{"compound": "Sc2ZrO5", "space_group": "Cmc21", "method": "MACE-MPA-0 (machine-learned potential)", "bulk modulus [GPa]": 152}
{"compound": "ordered Sc₀.₇₅Ga₀.₂₅N", "space_group": "#166", "method": "PET-OMat-S+D3(BJ) (machine-learned potential)", "volume [Å³/atom]": 11}
{"compound": "ordered MoS₁.₅Te₀.₅", "space_group": "#156", "method": "PBE+D3(BJ)", "volume [Å³/atom]": 19}
{"compound": "ordered GaP₀.₅Sb₀.₅", "space_group": "#156", "method": "PET-OMat-S (machine-learned potential)", "volume [Å³/atom]": 25}
{"compound": "ordered Ta₀.₅Nb₀.₅N", "space_group": "#156", "method": "PET-OMAD-S (machine-learned potential)", "volume [Å³/atom]": 13}
{"compound": "Sn2GeSi", "space_group": "Pmm2", "method": "TPSS", "remark": "doubtful: it includes the strain energy of another functional's geometry", "energy of formation [eV/atom]": 0.1}
{"compound": "Sr₃Ti₂SnO₉", "space_group": "#123", "method": "SevenNet-l3i5 (machine-learned potential)", "lowest optical phonon at the zone centre (negative if imaginary) [cm⁻¹]": -178.7}
{"compound": "rutile-type silicon(IV) oxide", "system": "at p = 5 GPa", "method": "DFT-PBE", "lowest optical phonon at the zone centre (negative if imaginary) [cm⁻¹]": 216.4}